[r²SCAN] Cs3LiF4 in C2/m (remark: without LO-TO splitting): ω_max(Γ) = 553 cm-1
[r2SCAN+rVV10] C16H16CdN6O8 in P-1 (remark: without LO-TO splitting): ω_max(Γ) = 3197 cm-1
[r²SCAN] CsLiF2 in C2/c (remark: without LO-TO splitting): ω_max(Γ) = 584 cm-1
[r2SCAN+rVV10] rhombohedral Rb3Au3Sb2 in R-3m, rhombohedral (remark: without LO-TO splitting): ω_max(Γ) = 189 cm-1